[TM] Y3Ir2Pd in C2/m, Pt substituting for Pd, 1 in 4 (remark: doubtful: it includes the strain energy of another functional's geometry): energy of substitution = -0.50 eV
[HSE06] monoclinic HfOZr in No. 10: theoretical electronic band gap = 0.00 eV
[TASK] tetragonal GaPdRhZn (110) surface in No. 99, 10.7 Å thick: workfunction = 4.57 eV
[r2SCAN] cubic IrNiScTi in No. 216, V_Sc (q = 0) defect, calculated in a cell of 32 atoms (remark: doubtful: the cell may not be fully relaxed): density of states N(E) averaged over approximately E_F ± 0.4 eV = 0.767 states/eV per atom